Q: What does HSE give for the (001) surface of Li9BiSb2 (Immm) (20.8 Å film)?
A: The calculated band gap is 1.16 eV.

Task: estimate the r²SCAN result for TiRb$_2$F$_5$ (Immm) (remark: doubtful).
Answer: calculated band gap 0.50 eV

Q: What does r²SCAN give for Fe$_3$RuTi$_4$(110) (P4/mmm) (6.3 Å film) (remark: doubtful)?
A: The calculated band gap is 0.00 eV.

Q: What does HSE give for copper zinc germanium selenide (Cu$_2$ZnGeSe$_4$) (Fmm2)?
A: The calculated band gap is 0.86 eV.
Measurements on Cu2ZnGeSe4 (phase not stated) find a band gap of 1.6 eV (direct).

Task: estimate the HISS result for GaNiTlF$_6$(11$\bar{2}$0) (P312) (7.8 Å film).
Answer: calculated band gap 6.38 eV

Task: estimate the r2SCAN-L result for the (001) surface of BaH4O2Br2 (C2/c) (11.4 Å film).
Answer: calculated band gap 4.78 eV

Q: What does HSE give for the (110) surface of Mg2NiAg (P4/mmm) (6.5 Å film)?
A: The calculated band gap is 0.00 eV.

Task: estimate the optPBE-vdW result for GaY$_3$Se$_2$ (Immm).
Answer: calculated band gap 0.00 eV

Task: estimate the HSE result for CuSbS$_3$ (C2/m).
Answer: calculated band gap 1.43 eV

Task: estimate the LDA result for BiSnAg (I4mm).
Answer: calculated band gap 0.00 eV

Q: What does HSE12s give for a film with its surfaces parallel to the (110) planes of nickel selenide (NiSe) (about 9 Å thick, with Te for the outermost Se)?
A: The calculated band gap is 0.00 eV.

Q: What does HISS give for ZnSnS$_2$ (P6$_3$mc)?
A: The calculated band gap is 1.17 eV.

Task: estimate the LDA result for MoK$_2$Cl$_4$Br$_2$ (C2/m).
Answer: calculated band gap 0.00 eV

Task: estimate the GGA-PBEsol result for SnIn$_2$Pd$_2$RhY$_3$(010) (Amm2) (6.6 Å film).
Answer: calculated band gap 0.00 eV

Task: estimate the HSE result for CdTl$_2$GeS$_4$(100) (I$\bar{4}$2m) (11.5 Å film).
Answer: calculated band gap 1.77 eV

Task: estimate the GGA-PBEsol result for Zn$_2$GePbAs$_4$ (Fmm2).
Answer: calculated band gap 0.00 eV